Simulation summary

Dy-211 (BaDy₂CuO₅) by r2SCAN shifted to the HSE06 gap => refractive index at long wavelengths 2.01, electronic permittivity 4.02, refractive index at 589 nm 2.05, birefringence at long wavelengths 0.085, birefringence at 589 nm 0.110, Abbe number 27
BaMgMnTe₃ (Cmcm, orthorhombic) by r2SCAN+rVV10 shifted to the HSE06 gap => refractive index at long wavelengths 2.67, electronic permittivity 7.12, refractive index at 589 nm 2.97, birefringence at long wavelengths 0.078, birefringence at 589 nm 0.140, onset of direct absorption at 1 per μm 2.45 eV
C₁₃H₁₄FeO₅ (P-1, triclinic) by r2SCAN+rVV10 shifted to the HSE06 gap => refractive index at long wavelengths 1.74, electronic permittivity 3.04, refractive index at 589 nm 1.78, birefringence at long wavelengths 0.092, birefringence at 589 nm 0.108, Abbe number 30
Na₂Mn₂Cl₇ (C2/m, monoclinic) by r2SCAN+U+rVV10 shifted to the HSE06 gap => refractive index at long wavelengths 2.22, electronic permittivity 4.93, refractive index at 589 nm 1.17, birefringence at long wavelengths 1.199, birefringence at 589 nm 1.400, onset of direct absorption at 1 per μm 1.22 eV
Tl2TeSe4 (C2/m) by r2SCAN+rVV10 shifted to the HSE06 gap => refractive index at long wavelengths 3.63, electronic permittivity 13.2, refractive index at 589 nm 4.12, birefringence at long wavelengths 0.406, birefringence at 589 nm 1.165, onset of direct absorption at 1 per μm 1.00 eV
CdIn2F8 (C2/m) by r2SCAN shifted to the HSE06 gap => refractive index at long wavelengths 1.50, electronic permittivity 2.26, refractive index at 589 nm 1.52, birefringence at long wavelengths 0.028, birefringence at 589 nm 0.029, Abbe number 68
AgInI₄ (I-4, tetragonal) by r2SCAN shifted to the HSE06 gap + SOC => refractive index at long wavelengths 2.14, electronic permittivity 4.59, refractive index at 589 nm 2.28, birefringence at long wavelengths 0.006, birefringence at 589 nm 0.007, onset of direct absorption at 1 per μm 2.58 eV
C₁₄H₁₄N₈NiO₂ (P2₁/c, monoclinic) by r2SCAN+rVV10 shifted to the HSE06 gap => refractive index at long wavelengths 1.86, electronic permittivity 3.47, refractive index at 589 nm 1.93, birefringence at long wavelengths 0.455, birefringence at 589 nm 0.511, Abbe number 15
NaSnP (P3m1, trigonal) by r2SCAN+rVV10 shifted to the HSE06 gap => refractive index at long wavelengths 3.07, electronic permittivity 9.41, refractive index at 589 nm 3.96, birefringence at long wavelengths 0.391, birefringence at 589 nm 0.421, onset of direct absorption at 1 per μm 2.09 eV
Sr3PaV2O9 (P1) by r2SCAN+U shifted to the HSE06 gap => refractive index at long wavelengths 2.33, electronic permittivity 5.41, refractive index at 589 nm 2.09, birefringence at long wavelengths 0.135, birefringence at 589 nm 0.672, onset of direct absorption at 1 per μm 1.90 eV
ScIBr (P2₁/m, monoclinic) by r2SCAN+rVV10 shifted to the HSE06 gap => refractive index at long wavelengths 3.19, electronic permittivity 10.2, refractive index at 589 nm 2.32, birefringence at long wavelengths 1.956, birefringence at 589 nm 0.894, onset of direct absorption at 1 per μm 0.66 eV
CuSeO4 (C2/c) by r2SCAN shifted to the HSE06 gap => refractive index at long wavelengths 1.75, electronic permittivity 3.05, refractive index at 589 nm 1.78, birefringence at long wavelengths 0.124, birefringence at 589 nm 0.133, Abbe number 36
Sr₂ZnRhO₅ (Cmc2₁, orthorhombic) by r2SCAN shifted to the HSE06 gap => refractive index at long wavelengths 2.54, electronic permittivity 6.48, birefringence at long wavelengths 0.795, birefringence at 589 nm 2.246, onset of direct absorption at 1 per μm 1.56 eV, calculated onset above band gap 0.10 eV
Ca₄MgAl₂Si₃O₁₄ (P1, triclinic) by r2SCAN shifted to the HSE06 gap => refractive index at long wavelengths 1.64, electronic permittivity 2.70, refractive index at 589 nm 1.66, birefringence at long wavelengths 0.010, birefringence at 589 nm 0.010, Abbe number 63; vs experiment: Ca4MgAl2Si3O14 (phase not stated): refractive index = 1.652 (at 589 nm, along c)
Cs₄(O₂)F₃ (C2/c, monoclinic) by r2SCAN+rVV10 shifted to the HSE06 gap => refractive index at long wavelengths 1.56, electronic permittivity 2.42, refractive index at 589 nm 1.58, birefringence at long wavelengths 0.053, birefringence at 589 nm 0.047, onset of direct absorption at 1 per μm 2.65 eV
Eu₅Ru₂O₁₂ (C2/m, monoclinic) by r2SCAN shifted to the HSE06 gap => refractive index at long wavelengths 2.42, electronic permittivity 5.85, refractive index at 589 nm 3.01, birefringence at long wavelengths 0.238, birefringence at 589 nm 0.513, onset of direct absorption at 1 per μm 2.12 eV
C₁₈H₂₄CdN₁₀O₆ (P-1, triclinic) by r2SCAN+rVV10 shifted to the HSE06 gap => refractive index at long wavelengths 1.70, electronic permittivity 2.88, refractive index at 589 nm 1.73, birefringence at long wavelengths 0.176, birefringence at 589 nm 0.192, Abbe number 36
CsLi2OsCl8 (P-1) by r2SCAN+rVV10 shifted to the HSE06 gap => refractive index at long wavelengths 2.08, electronic permittivity 4.33, refractive index at 589 nm 2.14, birefringence at long wavelengths 0.092, birefringence at 589 nm 0.852, onset of direct absorption at 1 per μm 1.67 eV
C₁₄H₁₀FNO₂ (P-1, triclinic) by r2SCAN+rVV10 shifted to the HSE06 gap => refractive index at long wavelengths 1.81, electronic permittivity 3.28, refractive index at 589 nm 1.86, birefringence at long wavelengths 0.309, birefringence at 589 nm 0.348, Abbe number 21
Cs₂AcPuO₆ (Fm-3m, cubic) by r2SCAN shifted to the HSE06 gap => refractive index at long wavelengths 2.13, electronic permittivity 4.54, refractive index at 589 nm 2.24, Abbe number 12, onset of direct absorption at 1 per μm 3.32 eV, calculated onset above band gap 0.29 eV
ErBiI₆ (C2, monoclinic) by r2SCAN+rVV10 shifted to the HSE06 gap => refractive index at long wavelengths 2.32, electronic permittivity 5.40, refractive index at 589 nm 2.49, birefringence at long wavelengths 0.054, birefringence at 589 nm 0.074, Abbe number 10
Li₂CaRuCl₈ (P-1, triclinic) by r2SCAN+rVV10 shifted to the HSE06 gap => refractive index at long wavelengths 1.94, electronic permittivity 3.78, refractive index at 589 nm 2.29, birefringence at long wavelengths 0.158, birefringence at 589 nm 0.713, onset of direct absorption at 1 per μm 2.09 eV
TlIrF₆ (R-3, rhombohedral) by r2SCAN shifted to the HSE06 gap => refractive index at long wavelengths 1.93, electronic permittivity 3.73, refractive index at 589 nm 1.31, birefringence at long wavelengths 0.118, birefringence at 589 nm 0.317, onset of direct absorption at 1 per μm 1.70 eV
C₁₄H₁₄N₄O₆ (P-1, triclinic) by r2SCAN+rVV10 shifted to the HSE06 gap => refractive index at long wavelengths 1.77, electronic permittivity 3.12, refractive index at 589 nm 1.81, birefringence at long wavelengths 0.396, birefringence at 589 nm 0.434, Abbe number 27